Computed values

Q: What does PBEsol give for the (100) surface plane of Ti<sub>4</sub>Nb<sub>2</sub>CN<sub>5</sub> (space group C2/m) (thickness t = 9.1 Å)?
A: The work function is 3.33 eV.

Q: What does PBEsol give for neutral Y on the Al site in Y<sub>3</sub>MnAl<sub>3</sub>Ge<sub>2</sub> (space group P-62m) (27-site supercell, all Δμ = 0 relative to the elemental phases) (remark: not the ground state; doubtful)?
A: The defect formation energy is 1.21 eV.

Task: estimate the r2SCAN+SOC result for the (11-20) surface plane of RuIrPd (space group P3m1) (thickness t = 6.8 Å) (remark: doubtful: it includes the strain energy of another functional's geometry).
Answer: surface energy 2.68 J/m2

Task: estimate the optB88-vdW result for neutral Al on the Nb site in NbAuAl<sub>2</sub> (space group P4/mmm) (32-atom supercell).
Answer: density of states within about 0.4 eV of the Fermi level 0.424 states/eV per atom

Q: What does SCAN+rVV10 give for a Bi-on-Sb substitution (next to 1 Al and 3 In) in In<sub>3</sub>AlPSb<sub>3</sub> (space group R3m) (16.7% Bi doping)?
A: The density of states within about 0.4 eV of the Fermi level is 0.050 states/eV per atom.

Q: What does PET-OMat-S (machine-learned potential) give for SrCoRuGe<sub>2</sub> (space group I-4m2) (remark: without LO-TO splitting)?
A: The top optical phonon is 291 cm-1.

Task: estimate the HSE06 result for Ga substituting for Zn in MgYAu2Zn2 (space group P-3m1) (1 in 12).
Answer: substitution energy -0.28 eV

Q: What does HSEsol give for a Cd-on-Ge substitution in Hf<sub>2</sub>Ge (space group I4/mcm) (1 out of 8)?
A: The density of states within about 0.4 eV of the Fermi level is 0.412 states/eV per atom.

Task: estimate the r2SCAN result for the (110) surface plane of ScV<sub>2</sub> (space group I4/mmm) (thickness t = 4.5 Å).
Answer: density of states within about 0.2 eV of the Fermi level 1.632 states/eV per atom

Q: What does r2SCAN give for a neutral vacancy on the Ca sublattice in Ca<sub>2</sub>Pd<sub>3</sub>Zn (space group R-3m) (24-atom supercell)?
A: The mean outward shift of the defect site's first shell of neighbours is -0.057 Å and the largest shift of a host atom is 0.777 Å.

Task: estimate the OFR2 result for a neutral Pb vacancy (site 1 of 3) in SrPb3Ti4O12 (space group Amm2) (40-atom cell, from the pure elements) (remark: doubtful: it includes the strain energy of another functional's geometry).
Answer: defect formation energy 4.18 eV

Task: estimate the PBEsol result for Ga<sub>2</sub>PSb (space group I-42d).
Answer: calculated band gap 0.78 eV